First-principles data

r²SCAN with half a core hole gives the mean spectrum of 64 random O atoms in non-crystalline In-Ga oxide of metal composition In:Ga = 3:1 (pristine structure, 1 eV smearing, energy scale set by matching the ZnO peak to experiment) (remark: not checked against measurements; a learned potential made the glass) a peak cross-section of the O K-edge absorption (1st of 2 peaks) of 0.98 Mb and a peak cross-section of the O K-edge absorption (2nd of 2 peaks) of 0.86 Mb.
LAK with a full core hole on r²SCAN geometries gives an O atom (neighbours In at 2.03 Å (which has 7 O), In at 2.07 Å (6 O), In at 2.07 Å (6 O)) in amorphous InGaZnO_x (In/Ga/Zn molar ratio 3/2/1) (defect-free, melt-quenched sample 4, broadened by 1 eV, energy scale aligned to the experimental peak of ZnO) (remark: not checked against measurements; a learned potential made the glass) a peak cross-section of the O K-edge absorption (1st of 3 peaks) of 0.95 Mb, a peak cross-section of the O K-edge absorption (2nd of 3 peaks) of 0.87 Mb and a peak cross-section of the O K-edge absorption (3rd of 3 peaks) of 0.36 Mb.
LAK with a full core hole on r²SCAN geometries gives an O atom (neighbours Zn at 1.91 Å (which has 4 O), Zn at 1.93 Å (4 O), Zn at 1.98 Å (4 O), Zn at 1.99 Å (4 O)) in non-crystalline In-Zn oxide of metal composition In:Zn = 1:3 (defect-free, melt-quenched sample 7, broadened by 1 eV, energy scale aligned to the experimental peak of ZnO) (remark: not checked against measurements; a learned potential made the glass) a peak cross-section of the O K-edge absorption (1st of 3 peaks) of 1.08 Mb, a peak cross-section of the O K-edge absorption (2nd of 3 peaks) of 0.87 Mb and a peak cross-section of the O K-edge absorption (3rd of 3 peaks) of 0.44 Mb.
r²SCAN with a full core hole predicts that an O atom (neighbours Zn at 2.05 Å (which has 4 O), In at 2.15 Å (6 O), In at 2.17 Å (6 O), In at 2.20 Å (3 O); 3.39 Å from the defect) at an O vacancy (charge 0; the missing O was bonded to 1 In and 2 Ga; nearest metals In at 1.5 Å, Ga at 1.7 Å, Ga at 2.8 Å, Zn at 3.2 Å and Zn at 3.3 Å) in amorphous InGaZnO_x (In/Ga/Zn molar ratio 2/1/1) (1 eV smearing, energy calibration from the experimental ZnO peak position) (remark: not checked against measurements; a learned potential made the glass) has a peak cross-section of the O K-edge absorption (1st of 4 peaks) of 0.91 Mb, a peak cross-section of the O K-edge absorption (2nd of 4 peaks) of 0.87 Mb, a peak cross-section of the O K-edge absorption (3rd of 4 peaks) of 0.57 Mb and a peak cross-section of the O K-edge absorption (4th of 4 peaks) of 0.33 Mb.
r²SCAN with half a core hole gives an O atom (neighbours In at 2.13 Å (which has 6 O), In at 2.15 Å (6 O), In at 2.21 Å (6 O), In at 2.46 Å (6 O)) in amorphous In₂O₃ (defect-free, melt-quenched sample 7, broadened by 1 eV, energy scale aligned to the experimental peak of ZnO) (remark: not checked against measurements; a learned potential made the glass) a peak cross-section of the O K-edge absorption (1st of 2 peaks) of 1.18 Mb and a peak cross-section of the O K-edge absorption (2nd of 2 peaks) of 1.07 Mb.
r²SCAN with half a core hole gives an O atom (of a hydroxyl; neighbours Zn at 2.02 Å (which has 4 O), Zn at 2.09 Å (4 O), In at 2.33 Å (6 O); H at 0.967 Å; 0.97 Å from the defect) at interstitial H (charge +1; as a hydroxyl; nearest metals Zn at 2.4 Å, Zn at 2.5 Å, Zn at 2.5 Å, In at 2.8 Å and Zn at 2.9 Å) in non-crystalline In-Zn oxide of metal composition In:Zn = 2:1 (1 eV smearing, energy calibration from the experimental ZnO peak position) (remark: not checked against measurements; a learned potential made the glass) a peak cross-section of the O K-edge absorption (the only peak) of 1.30 Mb.
r²SCAN with half a core hole gives an O atom (neighbours Ga at 1.88 Å (which has 4 O), In at 2.13 Å (5 O), In at 2.17 Å (6 O); 2.78 Å from the defect) at an O vacancy (charge +2; the missing O was bonded to 2 In, 1 Ga and 1 Zn; nearest metals In at 2.0 Å, Zn at 2.0 Å, In at 2.4 Å, Ga at 2.6 Å and Ga at 3.6 Å) in amorphous InGaZnO_x (In/Ga/Zn molar ratio 2/3/1) (1 eV smearing, energy calibration from the experimental ZnO peak position) (remark: not checked against measurements; a learned potential made the glass) a peak cross-section of the O K-edge absorption (1st of 4 peaks) of 0.84 Mb, a peak cross-section of the O K-edge absorption (2nd of 4 peaks) of 0.91 Mb, a peak cross-section of the O K-edge absorption (3rd of 4 peaks) of 0.96 Mb and a peak cross-section of the O K-edge absorption (4th of 4 peaks) of 0.81 Mb.
r²SCAN with a full core hole predicts that an O atom (neighbours Ga at 1.84 Å (which has 4 O), Ga at 1.88 Å (4 O), Ga at 1.96 Å (5 O)) in amorphous Ga-Zn oxide (Ga:Zn = 1:2) (defect-free, quenched sample 5, 1 eV broadening, energy scale calibrated to ZnO's measured peak) (remark: not checked against measurements; a learned potential made the glass) has a peak cross-section of the O K-edge absorption (1st of 2 peaks) of 1.38 Mb and a peak cross-section of the O K-edge absorption (2nd of 2 peaks) of 0.97 Mb.
LAK with a full core hole on r²SCAN geometries predicts that an O atom (neighbours In at 2.06 Å (which has 5 O), In at 2.08 Å (5 O), In at 2.36 Å (6 O), In at 2.51 Å (6 O)) in non-crystalline In-Zn oxide of metal composition In:Zn = 1:1 (defect-free, melt-quenched sample 5, broadened by 1 eV, energy scale aligned to the experimental peak of ZnO) (remark: not checked against measurements; a learned potential made the glass) has a peak cross-section of the O K-edge absorption (1st of 3 peaks) of 1.08 Mb, a peak cross-section of the O K-edge absorption (2nd of 3 peaks) of 0.63 Mb and a peak cross-section of the O K-edge absorption (3rd of 3 peaks) of 0.70 Mb.
r²SCAN with half a core hole gives an O atom (neighbours Ga at 1.88 Å (which has 4 O), In at 2.08 Å (5 O), Zn at 2.28 Å (5 O), In at 2.36 Å (6 O)) in amorphous InGaZnO4 (cooled at 270 K/ps) (defect-free, quenched sample 7, 1 eV broadening, energy scale calibrated to ZnO's measured peak) (remark: not checked against measurements; a learned potential made the glass) a peak cross-section of the O K-edge absorption (1st of 2 peaks) of 1.01 Mb and a peak cross-section of the O K-edge absorption (2nd of 2 peaks) of 0.87 Mb.
r²SCAN with half a core hole predicts that an O atom (neighbours Ga at 1.87 Å (which has 4 O), Ga at 1.89 Å (4 O), Ga at 1.93 Å (4 O); 1.67 Å from the defect) at an O vacancy (charge +2; the missing O was bonded to 1 In and 2 Ga; nearest metals Ga at 2.0 Å, Ga at 2.1 Å, In at 2.2 Å, Ga at 3.3 Å and Ga at 3.5 Å) in non-crystalline In-Ga oxide of metal composition In:Ga = 1:2 (1 eV smearing, energy calibration from the experimental ZnO peak position) (remark: not checked against measurements; a learned potential made the glass) has a peak cross-section of the O K-edge absorption (the only peak) of 1.39 Mb.
LAK with a full core hole on r²SCAN geometries predicts that an O atom (neighbours Ga at 1.89 Å (which has 4 O), Ga at 1.90 Å (5 O), In at 2.18 Å (6 O)) in amorphous InGaZnO_x (In/Ga/Zn molar ratio 1/4/1) (defect-free, melt-quenched sample 1, broadened by 1 eV, energy scale aligned to the experimental peak of ZnO) (remark: not checked against measurements; a learned potential made the glass) has a peak cross-section of the O K-edge absorption (1st of 3 peaks) of 1.33 Mb, a peak cross-section of the O K-edge absorption (2nd of 3 peaks) of 0.81 Mb and a peak cross-section of the O K-edge absorption (3rd of 3 peaks) of 0.81 Mb.
LAK with a full core hole on r²SCAN geometries gives an O atom (neighbours Ga at 1.88 Å (which has 4 O), Ga at 1.93 Å (5 O), Zn at 1.94 Å (4 O)) in non-crystalline Ga-Zn oxide of metal composition Ga:Zn = 2:1 (defect-free, melt-quenched sample 6, broadened by 1 eV, energy scale aligned to the experimental peak of ZnO) (remark: not checked against measurements; a learned potential made the glass) a peak cross-section of the O K-edge absorption (1st of 3 peaks) of 1.20 Mb, a peak cross-section of the O K-edge absorption (2nd of 3 peaks) of 0.67 Mb and a peak cross-section of the O K-edge absorption (3rd of 3 peaks) of 0.84 Mb.
LAK with a full core hole on r²SCAN geometries predicts that an O atom (neighbours Ga at 1.87 Å (which has 4 O), Ga at 1.88 Å (4 O), Ga at 1.89 Å (4 O)) in amorphous InGaZnO_x (In/Ga/Zn molar ratio 3/1/2) (defect-free, melt-quenched sample 7, broadened by 1 eV, energy scale aligned to the experimental peak of ZnO) (remark: not checked against measurements; a learned potential made the glass) has a peak cross-section of the O K-edge absorption (1st of 4 peaks) of 1.33 Mb, a peak cross-section of the O K-edge absorption (2nd of 4 peaks) of 0.70 Mb, a peak cross-section of the O K-edge absorption (3rd of 4 peaks) of 0.64 Mb and a peak cross-section of the O K-edge absorption (4th of 4 peaks) of 0.33 Mb.
r²SCAN with a full core hole gives an O atom (neighbours Zn at 1.99 Å (which has 3 O), In at 2.13 Å (5 O), In at 2.25 Å (6 O), In at 2.41 Å (5 O); 2.51 Å from the defect) at an O vacancy (charge 0; the missing O was bonded to 2 In and 2 Zn; nearest metals Zn at 1.6 Å, Zn at 1.7 Å, In at 2.0 Å, In at 2.3 Å and Ga at 3.3 Å) in amorphous InGaZnO_x (In/Ga/Zn molar ratio 5/1/3) (1 eV smearing, energy calibration from the experimental ZnO peak position) (remark: not checked against measurements; a learned potential made the glass; the structure isn't a minimum in HSE06) a peak cross-section of the O K-edge absorption (1st of 3 peaks) of 0.76 Mb, a peak cross-section of the O K-edge absorption (2nd of 3 peaks) of 0.91 Mb and a peak cross-section of the O K-edge absorption (3rd of 3 peaks) of 0.40 Mb.
LAK with a full core hole on r²SCAN geometries gives an O atom (neighbours In at 2.04 Å (which has 6 O), In at 2.05 Å (5 O), In at 2.11 Å (6 O)) in amorphous InGaZnO_x (In/Ga/Zn molar ratio 10/1/1) (defect-free, melt-quenched sample 5, broadened by 1 eV, energy scale aligned to the experimental peak of ZnO) (remark: not checked against measurements; a learned potential made the glass) a peak cross-section of the O K-edge absorption (1st of 3 peaks) of 0.97 Mb, a peak cross-section of the O K-edge absorption (2nd of 3 peaks) of 0.66 Mb and a peak cross-section of the O K-edge absorption (3rd of 3 peaks) of 0.66 Mb.
r²SCAN with half a core hole gives an O atom (neighbours Ga at 1.89 Å (which has 4 O), Ga at 1.89 Å (4 O), Ga at 1.98 Å (5 O)) in non-crystalline In-Ga oxide of metal composition In:Ga = 1:1 (defect-free, melt-quenched sample 7, broadened by 1 eV, energy scale aligned to the experimental peak of ZnO) (remark: not checked against measurements; a learned potential made the glass) a peak cross-section of the O K-edge absorption (1st of 3 peaks) of 1.25 Mb, a peak cross-section of the O K-edge absorption (2nd of 3 peaks) of 0.99 Mb and a peak cross-section of the O K-edge absorption (3rd of 3 peaks) of 1.26 Mb.
LAK with a full core hole on r²SCAN geometries gives an O atom (neighbours Ga at 1.83 Å (which has 4 O), Ga at 1.90 Å (3 O), Zn at 1.99 Å (4 O); 3.01 Å from the defect) at an O vacancy (charge 0; the missing O was bonded to 2 Ga and 1 Zn; nearest metals Ga at 1.6 Å, Ga at 1.8 Å, Zn at 2.5 Å, Ga at 3.0 Å and Ga at 3.3 Å) in amorphous Ga-Zn oxide (Ga:Zn = 5:1) (1 eV broadening, energy scale calibrated to ZnO's measured peak) (remark: not checked against measurements; a learned potential made the glass) a peak cross-section of the O K-edge absorption (1st of 3 peaks) of 1.11 Mb, a peak cross-section of the O K-edge absorption (2nd of 3 peaks) of 0.60 Mb and a peak cross-section of the O K-edge absorption (3rd of 3 peaks) of 0.54 Mb.
LAK with a full core hole on r²SCAN geometries gives an O atom (neighbours In at 2.13 Å (which has 6 O), In at 2.17 Å (5 O), In at 2.27 Å (6 O), In at 2.27 Å (6 O)) in non-crystalline In-Zn oxide of metal composition In:Zn = 1:2 (defect-free, melt-quenched sample 3, broadened by 1 eV, energy scale aligned to the experimental peak of ZnO) (remark: not checked against measurements; a learned potential made the glass) a peak cross-section of the O K-edge absorption (1st of 3 peaks) of 1.05 Mb, a peak cross-section of the O K-edge absorption (2nd of 3 peaks) of 0.99 Mb and a peak cross-section of the O K-edge absorption (3rd of 3 peaks) of 0.37 Mb.
r²SCAN with a full core hole predicts that an O atom (neighbours Zn at 1.95 Å (which has 4 O), Zn at 1.99 Å (4 O), Zn at 2.01 Å (4 O), Zn at 2.11 Å (4 O)) in amorphous InGaZnO_x (In/Ga/Zn molar ratio 1/3/6) (defect-free, melt-quenched sample 6, broadened by 1 eV, energy scale aligned to the experimental peak of ZnO) (remark: not checked against measurements; a learned potential made the glass) has a peak cross-section of the O K-edge absorption (1st of 5 peaks) of 1.21 Mb, a peak cross-section of the O K-edge absorption (2nd of 5 peaks) of 1.02 Mb, a peak cross-section of the O K-edge absorption (3rd of 5 peaks) of 0.43 Mb, a peak cross-section of the O K-edge absorption (4th of 5 peaks) of 0.41 Mb and a peak cross-section of the O K-edge absorption (5th of 5 peaks) of 0.44 Mb.
LAK with a full core hole on r²SCAN geometries gives an O atom (neighbours Ga at 1.86 Å (which has 4 O), Ga at 1.92 Å (3 O), Ga at 1.98 Å (5 O); 2.4 Å from the defect) at an O vacancy (charge 0; the missing O was bonded to 1 In and 2 Ga; nearest metals In at 1.4 Å, Ga at 1.5 Å, Ga at 2.5 Å, In at 3.4 Å and Ga at 3.6 Å) in amorphous In-Ga oxide (In:Ga = 1:5) (1 eV broadening, energy scale calibrated to ZnO's measured peak) (remark: not checked against measurements; a learned potential made the glass) a peak cross-section of the O K-edge absorption (1st of 3 peaks) of 1.14 Mb, a peak cross-section of the O K-edge absorption (2nd of 3 peaks) of 1.02 Mb and a peak cross-section of the O K-edge absorption (3rd of 3 peaks) of 0.60 Mb.
LAK with a full core hole on r²SCAN geometries predicts that an O atom (neighbours Ga at 1.86 Å (which has 4 O), Zn at 2.06 Å (5 O), In at 2.34 Å (6 O), In at 2.48 Å (5 O)) in amorphous In-Ga-Zn oxide (In:Ga:Zn = 3:1:1) (defect-free, quenched sample 6, 1 eV broadening, energy scale calibrated to ZnO's measured peak) (remark: not checked against measurements; a learned potential made the glass) has a peak cross-section of the O K-edge absorption (1st of 4 peaks) of 1.25 Mb, a peak cross-section of the O K-edge absorption (2nd of 4 peaks) of 0.75 Mb, a peak cross-section of the O K-edge absorption (3rd of 4 peaks) of 0.49 Mb and a peak cross-section of the O K-edge absorption (4th of 4 peaks) of 0.40 Mb.
r²SCAN with half a core hole gives an O atom (neighbours Ga at 1.94 Å (which has 5 O), Ga at 2.09 Å (5 O), In at 2.17 Å (6 O), In at 2.22 Å (5 O)) in non-crystalline In-Ga oxide of metal composition In:Ga = 2:1 (defect-free, melt-quenched sample 1, broadened by 1 eV, energy scale aligned to the experimental peak of ZnO) (remark: not checked against measurements; a learned potential made the glass) a peak cross-section of the O K-edge absorption (1st of 3 peaks) of 1.35 Mb, a peak cross-section of the O K-edge absorption (2nd of 3 peaks) of 0.82 Mb and a peak cross-section of the O K-edge absorption (3rd of 3 peaks) of 0.98 Mb.
LAK with a full core hole on r²SCAN geometries gives an O atom (of a hydroxyl; neighbours In at 2.24 Å (which has 6 O), In at 2.28 Å (6 O), In at 2.34 Å (6 O); H at 0.996 Å; 1.0 Å from the defect) at interstitial H (charge +1; as a hydroxyl; nearest metals Zn at 2.4 Å, In at 2.5 Å, In at 2.6 Å, In at 2.7 Å and In at 3.0 Å) in amorphous In-Ga-Zn oxide (In:Ga:Zn = 5:1:6) (1 eV broadening, energy scale calibrated to ZnO's measured peak) (remark: not checked against measurements; a learned potential made the glass; the structure isn't a minimum in HSE06) a peak cross-section of the O K-edge absorption (1st of 2 peaks) of 0.98 Mb and a peak cross-section of the O K-edge absorption (2nd of 2 peaks) of 1.26 Mb.
LAK with a full core hole on r²SCAN geometries gives an O atom (neighbours In at 2.04 Å (which has 5 O), In at 2.09 Å (5 O), Zn at 2.31 Å (6 O), In at 2.37 Å (6 O)) in amorphous InGaZnO_x (In/Ga/Zn molar ratio 2/2/1) (defect-free, melt-quenched sample 6, broadened by 1 eV, energy scale aligned to the experimental peak of ZnO) (remark: not checked against measurements; a learned potential made the glass) a peak cross-section of the O K-edge absorption (1st of 4 peaks) of 0.72 Mb, a peak cross-section of the O K-edge absorption (2nd of 4 peaks) of 0.74 Mb, a peak cross-section of the O K-edge absorption (3rd of 4 peaks) of 0.65 Mb and a peak cross-section of the O K-edge absorption (4th of 4 peaks) of 0.43 Mb.
LAK with a full core hole on r²SCAN geometries gives an O atom (neighbours Ga at 1.90 Å (which has 4 O), Zn at 1.96 Å (4 O), In at 2.13 Å (5 O), Zn at 2.14 Å (4 O); 2.1 Å from the defect) at an O vacancy (charge +2; the missing O was bonded to 1 Ga and 2 Zn; nearest metals Zn at 2.0 Å, Ga at 2.1 Å, Zn at 2.3 Å, In at 3.5 Å and Ga at 3.6 Å) in amorphous InGaZnO_x (In/Ga/Zn molar ratio 4/2/3) (1 eV smearing, energy calibration from the experimental ZnO peak position) (remark: not checked against measurements; a learned potential made the glass) a peak cross-section of the O K-edge absorption (1st of 3 peaks) of 1.11 Mb, a peak cross-section of the O K-edge absorption (2nd of 3 peaks) of 0.62 Mb and a peak cross-section of the O K-edge absorption (3rd of 3 peaks) of 0.55 Mb.
LAK with a full core hole on r²SCAN geometries predicts that an O atom (neighbours Zn at 1.92 Å (which has 4 O), Zn at 1.97 Å (4 O), Zn at 1.98 Å (5 O), Zn at 2.25 Å (5 O)) in non-crystalline Ga-Zn oxide of metal composition Ga:Zn = 1:5 (defect-free quenched model 7 in its rearranged, lower-energy state, convolved with a 1 eV broadening function, energy axis calibrated on the observed ZnO peak) (remark: not checked against measurements; a learned potential made the glass) has a peak cross-section of the O K-edge absorption (1st of 2 peaks) of 1.19 Mb and a peak cross-section of the O K-edge absorption (2nd of 2 peaks) of 0.60 Mb.
r²SCAN with a full core hole predicts that an O atom (neighbours Zn at 2.07 Å (which has 4 O), In at 2.20 Å (5 O), In at 2.21 Å (6 O), In at 2.27 Å (5 O)) in amorphous In-Zn oxide (In:Zn = 5:1) (defect-free, quenched sample 3, 1 eV broadening, energy scale calibrated to ZnO's measured peak) (remark: not checked against measurements; a learned potential made the glass) has a peak cross-section of the O K-edge absorption (1st of 3 peaks) of 1.19 Mb, a peak cross-section of the O K-edge absorption (2nd of 3 peaks) of 0.85 Mb and a peak cross-section of the O K-edge absorption (3rd of 3 peaks) of 0.71 Mb.
r²SCAN with a full core hole predicts that an O atom (neighbours Zn at 1.90 Å (which has 4 O), Ga at 1.92 Å (4 O), Zn at 1.96 Å (4 O), In at 2.27 Å (6 O); 2.8 Å from the defect) at an O vacancy (charge +2; the missing O was bonded to 2 In and 1 Zn; nearest metals Zn at 2.4 Å, Zn at 2.6 Å, In at 2.7 Å, In at 3.0 Å and In at 3.1 Å) in amorphous InGaZnO_x (In/Ga/Zn molar ratio 2/1/3) (1 eV smearing, energy calibration from the experimental ZnO peak position) (remark: not checked against measurements; a learned potential made the glass) has a peak cross-section of the O K-edge absorption (1st of 3 peaks) of 1.11 Mb, a peak cross-section of the O K-edge absorption (2nd of 3 peaks) of 0.94 Mb and a peak cross-section of the O K-edge absorption (3rd of 3 peaks) of 0.39 Mb.
r²SCAN with a full core hole predicts that an O atom (neighbours Ga at 1.85 Å (which has 4 O), Zn at 2.07 Å (5 O), In at 2.09 Å (5 O); 2.43 Å from the defect) at an O vacancy (charge +2; the missing O was bonded to 1 In and 2 Ga; nearest metals Ga at 2.4 Å, In at 2.5 Å, Ga at 2.5 Å, Zn at 2.9 Å and Zn at 3.3 Å) in amorphous InGaZnO_x (In/Ga/Zn molar ratio 1/3/2) (1 eV smearing, energy calibration from the experimental ZnO peak position) (remark: not checked against measurements; a learned potential made the glass) has a peak cross-section of the O K-edge absorption (1st of 3 peaks) of 1.02 Mb, a peak cross-section of the O K-edge absorption (2nd of 3 peaks) of 1.02 Mb and a peak cross-section of the O K-edge absorption (3rd of 3 peaks) of 0.63 Mb.
r²SCAN with half a core hole predicts that an O atom (of a hydroxyl; neighbours Ga at 2.03 Å (which has 5 O), Zn at 2.04 Å (4 O), In at 2.16 Å (6 O); H at 0.994 Å; 0.99 Å from the defect) at interstitial H (charge +1; as a hydroxyl; nearest metals Zn at 2.4 Å, Ga at 2.5 Å, In at 2.7 Å, Zn at 2.8 Å and Zn at 2.9 Å) in amorphous InGaZnO_x (In/Ga/Zn molar ratio 1/2/1) (1 eV smearing, energy calibration from the experimental ZnO peak position) (remark: not checked against measurements; a learned potential made the glass) has a peak cross-section of the O K-edge absorption (1st of 2 peaks) of 0.74 Mb and a peak cross-section of the O K-edge absorption (2nd of 2 peaks) of 1.59 Mb.
r²SCAN with half a core hole gives an O atom (neighbours Ga at 1.79 Å (which has 4 O), Ga at 1.80 Å (4 O)) in non-crystalline Ga-Zn oxide of metal composition Ga:Zn = 1:1 (defect-free quenched model 8 in its rearranged, lower-energy state, convolved with a 1 eV broadening function, energy axis calibrated on the observed ZnO peak) (remark: not checked against measurements; a learned potential made the glass) a peak cross-section of the O K-edge absorption (1st of 4 peaks) of 0.76 Mb, a peak cross-section of the O K-edge absorption (2nd of 4 peaks) of 1.01 Mb, a peak cross-section of the O K-edge absorption (3rd of 4 peaks) of 0.44 Mb and a peak cross-section of the O K-edge absorption (4th of 4 peaks) of 0.48 Mb.